DFT results

At the r2SCAN on HSE06 geometries level, Si on Ga's site next to a vacancy of In in InGaZnO4 [P2/m] (Ga and Zn ordered in rows, charge -1, spin 1/2, on the In site with 6 O at a mean 2.19 Å, about C1 symmetry, nucleus: In with 6 O at 2.13 to 2.23 Å, 5.1 Å from the atom with the most spin) (remark: the isotropic part lacks core polarization) shows an indium-115 isotropic HFC constant of -9.22 MHz and an anisotropic ¹¹⁵In hyperfine interaction constant b (A∥ = a + 2b) of 0.24 MHz. At the RPBE//rev-vdW-DF2 level, Mo(CO)₆* dissociation into Mo(CO)₅* and CO* on H-precovered Mo(110) (4.6 H/nm²) (1.75 nm² cell) (remark: the top lies below the separated reactants or products) shows an activation barrier relative to the adsorbed reactant of -0.01 eV, a transition-state energy relative to the gas-phase reactant of -2.12 eV and a transition-state energy relative to that on the clean surface, both referenced to the gas phase of 0.02 eV. According to r2SCAN+rVV10, benzoic acid adsorbed on methylated amorphous SiO2 (a model of SiOCH), with 2.8 Si-CH3 and 1.4 OH per nm² (1.45 nm² cell) (remark: not checked against measurements; one patch of a glass that a learned potential made; the slab may have a lower form) has a molecular E_ads, negative for exothermic adsorption of -0.90 eV. According to scalar-relativistic r2SCAN, a neutral O atom interacting with a neutral Cl atom in vacuum (lowest electronic state found, spin-unrestricted) has a number of unpaired electrons (n_α − n_β) at r = 0.1 Å of 1, a number of unpaired electrons (n_α − n_β) at r = 0.125 Å of 1, a number of unpaired electrons (n_α − n_β) at r = 0.15 Å of 1, a number of unpaired electrons (n_α − n_β) at r = 0.2 Å of 1, a number of unpaired electrons (n_α − n_β) at r = 0.25 Å of 1 and a number of unpaired electrons (n_α − n_β) at r = 0.3 Å of 1. At the optB88-vdW//rev-vdW-DF2 level, the reaction SiC* → C* + Si* on Al-terminated RuAl(100) (remark: the same calculation in rev-vdW-DF2 missed its lab check) shows an activation barrier relative to the adsorbed reactant of 0.97 eV. According to optB88-vdW//rev-vdW-DF2, the reaction AlH2(N(CH3)3)* → AlH(N(CH3)3)* + H* on Al-terminated γ-TiAl(110) (remark: this method puts whole depositions too far uphill) has a reaction energy E_rxn, non-interacting separate adsorbates of -0.20 eV. According to r2SCAN+rVV10//ωB97M-V, the gas-phase reaction Al(Me-amd)(CH3)2 → AlH(CH3)2 + CH3NC(CH3)NCH2 (Me-amd: N,N'-dimethylacetamidinate) (remark: the same calculation in ωB97M-V missed its lab check on main-group barriers; the saddle lies below the separated products; a bond opens before this saddle, over an unknown barrier) has a ΔH‡_298 (single step) of 189.5 kJ mol⁻¹. At the HSE06 on r2SCAN+rVV10 geometries level, Sc_Al substitutional defect at the 180° DW on (213̄0) in wz-AlN (an IDB* with a kink every 2½ cells, whose step moves those kinks, at -2% biaxial strain across the polar axis, charge 0, one defect per 81 Å² of wall) (remark: not checked against measurements) shows a binding energy of the defect to the domain wall, positive for attraction of 0.034 eV and a defect energy offset between the two domains, magnitude of 0.000 eV. According to RPBE//rev-vdW-DF2, Ir(cyclo[C(CHCH3)CHCHCHCH]) adsorbed on Ir(111) precovered with 5.8 O per nm² (1.03 nm² cell) (remark: the same calculation in rev-vdW-DF2 missed its lab check on clean surfaces) has a formation energy relative to Ir(s), CH₄(g) and H₂(g) of 8.94 eV and a coverage-induced change in adsorption energy from the clean surface (positive if weaker) of 0.35 eV. At the optB88-vdW//rev-vdW-DF2 level, loss of one H atom from adsorbed CH₃CCH₃ to the surface, forming CH₃CCH₂* and H*, on Si-terminated WSi₂(112) in the tetragonal phase (remark: not checked against measurements) shows a reaction energy E_rxn, non-interacting separate adsorbates of -0.36 eV. According to r2SCAN+rVV10, the reaction Si-N + H2 → Si-H + H-N of one molecule with one Si-N bond in a-SiCN:H (39 at.% H, Si₃₆N₂₂C₂₈H₅₄) (at one 1.75 Å bond picked for a low transition state, with the attacked Si bonded to 2 N and 2 C, and the leaving N to 1 H and 2 Si at angles of 108° and 115° to the bond) (remark: this method missed its lab check on reaction energies; the glass is a bond-switching model; the attacked bond doesn't fully break) has a reaction energy relative to the gas-phase molecule and the pristine glass (negative = exothermic) of 0.83 eV. According to rev-vdW-DF2, an ordered monolayer of the silanetriol C12H28O3Si (O-H* + R-Si(OH)3 → O-Si(OH)2R* + H2O, R = dodecyl) on hydroxylated α-Al2O3(0001), with 15.3 bridging OH per nm² (5.11 molecules per nm², 1 per cell) (remark: not checked against measurements; the silanes aren't cross-linked) has an energy change per molecule on reaction of the gas with the uncoated surface (negative if energy is released) of -0.88 eV and a reaction energy per unit area relative to the uncoated surface and gas-phase molecules (negative = favorable) of -4.5 eV/nm². According to rev-vdW-DF2//r2SCAN+rVV10, the reaction Sr* + 2 F* + pyridine(g) → Sr vacancy + SrF2(py)(g) (py = pyridine) at a top Sr atom (originally bonded to 7 F) on SrF2(111) (1.29 nm² cell) (remark: not checked against measurements) has an overall energy of reaction per atom etched of 5.31 eV. According to HSE, V_Ge near the interface of Si₀.₅Ge₀.₅ grown pseudomorphically on Si(001) (0.7 Å into the Si0.5Ge0.5 from interface 1, at a site bonded to 1 Ge + 3 Si) (remark: one site in one model) has an integrated spin density in charge state -2 of 0.00 Bohr magnetons and a shortest Si-Si distance across the vacancy in charge state -2 of 2.56 Å. According to r2SCAN + a Boltzmann size-effect model, alpha-ThSi2-type LaSi2 [I41/amd] ((001) top surface, current along [100], single crystal with fully diffuse surfaces) (remark: not checked against measurements; its bulk resistivity comes from a calculation that missed its lab check) has a 295 K resistivity of a 5 nm-thick film of 33.8 μΩ-cm, a 295 K resistivity of a 10 nm-thick film of 28.1 μΩ-cm and a 295 K resistivity of a 20 nm-thick film of 25.0 μΩ-cm. At the PBEsol (partly with r2SCAN force constants) + T-matrix and Boltzmann transport level, a vacancy on Si's site in β-trisilicon tetranitride (charge -4, no free-carrier scattering, 1e20 defects/cm³) (remark: the same calculation in r2SCAN missed its lab check on dopants that give free carriers; the defect's scattering is probably a little low; this method makes the pure crystal's conductivity far too high; a lower structure may have been missed; this charge state may not be the stable one) shows an average rate of phonon scattering by defects at 2 THz of 2.1 ns⁻¹, an average rate of phonon scattering by defects at 3 THz of 24 ns⁻¹, an average rate of phonon scattering by defects at 4 THz of 43 ns⁻¹, an average rate of phonon scattering by defects at 6 THz of 240 ns⁻¹, an average rate of phonon scattering by defects at 8 THz of 240 ns⁻¹ and an average rate of phonon scattering by defects at 12 THz of 180 ns⁻¹.